{"compound": "rhombohedral PbSnPAs", "space_group": "R3m", "method": "PBE+D3(BJ)", "ΔH_f [eV atom⁻¹]": 0.09}
{"compound": "trigonal Li₂ZrF₆", "system": "+0.5% biaxial strain in the (0001) plane", "method": "PBEsol", "remark": "doubtful", "m_e* [m₀]": 4.41}